First-principles data

| crystal | system | functional | remark | result |
|---|---|---|---|---|
| amorphous SiO2 with 4.1 OH per nm² | etch step (*O)3Si(OH) + HF(g) → (*O)2SiF(OH) + *OH (HF breaking the Si-O back bond, with a neighbouring group of the surface as the proton's relay), at a site where one Si atom starts bonded to O at 1.60, O at 1.63, O at 1.64, O at 1.64 Å, 1.45 nm² cell | ωB97M-V//r2SCAN+rVV10 with a CCSD(T) cluster correction | r2SCAN+rVV10 missed its lab check on barriers; a higher saddle may lie on the way; a lower path may exist; one patch of a glass that a learned potential made; one site of one small amorphous model; the saddle covers only a later part of the step; the surface is metastable, as it has a lower form | ΔE‡ relative to the adsorbed state 2.55 eV; energy of the transition state relative to the isolated reactants 1.98 eV |
| otherwise H-covered Si(001) with a (2×1) reconstruction | reaction SiH2Cl2(g) → SiHCl2* + H* (dissociative adsorption) at the two atoms of one dimer (bare Si and bare Si), surface supercell of 2.36 nm² | HSE06-D3(BJ)//r2SCAN+rVV10 with a CCSD(T) cluster correction | r2SCAN+rVV10 missed its lab check on barriers | transition-state energy relative to the adsorbed state 0.20 eV; apparent activation energy (TS relative to the separated reactants) -0.10 eV; backward reaction barrier 2.37 eV; overall barrier height, largest energy difference between any state and a later, higher one 0.20 eV |
| clean α-Al$_{2}$O$_{3}$(0001) surface | etch step CCl4(g) → CCl3 (near the surface, with no covalent bond to it) + Cl (on 1 Al), where the CCl3 is held as a cation (CCl4 breaking its C-Cl bond), cell area 1.37 nm² | RPBE//r2SCAN+rVV10 | not checked against measurements | ΔE‡ relative to the adsorbed state 0.42 eV; energy of the transition state relative to the isolated reactants 0.53 eV; maximum energy climb along the reaction path, from any state to a later one 0.53 eV |
| bare Ge(100), with buckled dimers (p(2×2)) | etch step (*Ge)2(*GeBr)GeBr → the surface without it + GeBr2(g) (GeBr2 leaving, with its neighbour's Br; once the site has reacted with 1 Br2), 1.28 nm² cell | r2SCAN+rVV10 | this method missed its lab check on barriers; a lower path may exist; for the first to leave a perfect terrace; the products lie above the transition state; the saddle covers only part of the step | forward activation energy 1.57 eV; maximum energy climb along the path through desorption, from any state to a later one 3.99 eV |
| a-Ta$_{2}$O$_{5}$ (4.7 OH/nm²) | reaction O-H* + Ru(EtCp)(dmpd) → O-Ru(EtCp)* + Hdmpd (Ru(EtCp)(dmpd) = (2,4-dimethylpentadienyl)(ethylcyclopentadienyl)ruthenium), supercell area of 1.27 nm² | rev-vdW-DF2//r2SCAN+rVV10 | r2SCAN+rVV10 missed its lab check on barriers; a lower path may exist; one patch of a glass that a learned potential made; the saddle may be that of another motion; the slab has a lower form | ΔE‡ (from the adsorbed state) 0.71 eV; apparent barrier (transition state vs. separated reactants) -0.51 eV |
| bare Ru(0001) surface | reaction SiMe2(C2H4CF3)(NMe2) → SiMe2(C2H4CF3)* + NMe2* (SiMe2(C2H4CF3)(NMe2) = (dimethylamino)dimethyl(3,3,3-trifluoropropyl)silane), supercell area of 1.01 nm² | rev-vdW-DF2//r2SCAN+rVV10 | r2SCAN+rVV10 missed its lab check on barriers; crowded by its periodic images | ΔE‡ (from the adsorbed state) 1.07 eV; apparent barrier (transition state vs. separated reactants) -0.16 eV |
| otherwise H-covered Ge(001) with a (2×1) reconstruction | reaction Cl* + H* → HCl(g) (recombinative desorption) at the two atoms of one dimer (Ge-Cl and Si-H), surface supercell of 2.56 nm² | RPBE//r2SCAN+rVV10 | r2SCAN+rVV10 missed its lab check on barriers; the saddle may be that of another motion | activation energy barrier (E$_{a}$) 1.98 eV; reverse barrier height with respect to the products in their adsorbed state 0.00 eV; overall barrier height, largest energy difference between any state and a later, higher one, counting desorption 1.99 eV |
| H-passivated Si$_{0.75}$Ge$_{0.25}$(001)-2×1, except at the reaction site | reaction Cl* + H* → HCl(g) (recombinative desorption) at neighbouring atoms of two dimers in one row (Si-Cl and Si-H), surface supercell of 2.41 nm² | HSE06-D3(BJ)//r2SCAN+rVV10 | r2SCAN+rVV10 missed its lab check on barriers; a lower path may exist; one random arrangement of the alloy; the saddle may be that of another motion | activation energy barrier (E$_{a}$) 3.15 eV; reverse barrier height with respect to the products in their adsorbed state 0.04 eV; overall barrier height, largest energy difference between any state and a later, higher one, counting desorption 3.18 eV |
| hydroxylated monoclinic HfO2(-111), with 2.3 terminal OH and 2.3 bridging OH per nm² | etch step *Hf + *OH + HBr(g) → *Hf-Br + H2O(g) (HBr turning OH into H2O), 1.31 nm² cell | r2SCAN+rVV10 | not checked against measurements; no saddle was found; the barrier from the intact adsorbed state is unknown | activation energy from the initial state 0.00 eV; maximum energy climb along the path through desorption, from any state to a later one 1.25 eV |
| hydroxylated monoclinic ZrO2(-111), with 4.5 bridging OH per nm² | reaction O-H* + HfCp2Me2 → O-Hf(C5H5)Me2* + CpH (HfCp2Me2 = bis(cyclopentadienyl)dimethylhafnium), 1.33 nm² cell | HSE06-D3(BJ)//r2SCAN+rVV10 | r2SCAN+rVV10 missed its lab check on barriers; a lower path may exist; includes a rearrangement of the surface | ΔE‡ (from the adsorbed state) 0.73 eV |
| bare W(110) surface | reaction SiMe3(NEt2) → C7H18NSi* + H* (by C-H scission; SiMe3(NEt2) = (diethylamino)trimethylsilane), supercell area of 1.13 nm² | rev-vdW-DF2//r2SCAN+rVV10 | r2SCAN+rVV10 missed its lab check on barriers | ΔE‡ (from the adsorbed state) 0.42 eV; apparent barrier (transition state vs. separated reactants) -0.49 eV |
| H-terminated 4H-SiC(0001) (one H per surface Si atom) | reaction Si-H* + aniline → Si-NHPh* + H2, supercell area of 0.98 nm² | rev-vdW-DF2//r2SCAN+rVV10 | r2SCAN+rVV10 missed its lab check on barriers; on the hexagonally stacked one of this polytype's two terraces | ΔE‡ (from the adsorbed state) 2.02 eV; apparent barrier (transition state vs. separated reactants) 1.59 eV |
| β2(2×4) reconstruction of otherwise bare GaAs(001) | reaction C2H5* → H* + C2H4(g) (β-hydride elimination; the group's β H atom goes to a surface Ga atom that is bonded to its site) at the two atoms of one dimer (As-C2H5 and bare As), for a top dimer in a 2.55 nm² periodic cell | RPBE//r2SCAN+rVV10 | not checked against measurements; the saddle covers only part of the step | activation energy barrier (E$_{a}$) 1.74 eV; reverse barrier height with respect to an intermediate 0.43 eV |
| β-Si$_{3}$N$_{4}$(0001) facet functionalized with F at 6.0/nm² and NH at 6.0/nm² | ligand transfer F* + Si(CH3)4 → CH3* + SiF(CH3)3, which hands CH3 to a top Si atom (originally bonded to 3 N and 1 F), cell area 1.50 nm² | rev-vdW-DF2//r2SCAN+rVV10 | r2SCAN+rVV10 missed its lab check on barriers; a lower path may exist | ΔE‡ relative to the adsorbed state 3.32 eV; energy of the transition state relative to the isolated reactants 3.01 eV; energy barrier of the back reaction from the adsorbed products 3.45 eV; maximum energy climb along the path through desorption, from any state to a later one 3.32 eV |
| AlN(0001), with NH2 on three in four of the top Al atoms and NH3 on the rest | reaction N-H* + Hf(OtBu)4 → N-Hf(OtBu)3* + tBuOH (Hf(OtBu)4 = tetrakis(tert-butoxo)hafnium), 1.00 nm² cell | HSE06-D3(BJ)//r2SCAN+rVV10 | r2SCAN+rVV10 missed its lab check on barriers; crowded by its periodic images; the polar slab has an unscreened field | ΔE‡ (from the adsorbed state) 1.19 eV; apparent barrier (transition state vs. separated reactants) 0.03 eV |
| a-InGaZnO$_{4}$ | reaction In-O + H2O → In-OH + H-O of one molecule with one In-O bond, at one 2.27 Å bond picked as typical, with the attacked In bonded to 6 O, and the leaving O to 2 Ga, 1 Zn and 1 In at angles of 95°, 96° and 96° to the bond | r2SCAN on r2SCAN+rVV10 geometries | barely checked against measurements; a learned potential made the glass; other bonds change too; probably about 0.2 eV too low, to judge by coupled cluster on molecules; the search is unsure in glasses with a metal; includes the molecule's move from another atom, where it may react more easily; the attacked bond doesn't fully break; a higher saddle may lie on the way | reaction barrier measured from the molecule's most stable state beside the bond 1.01 eV |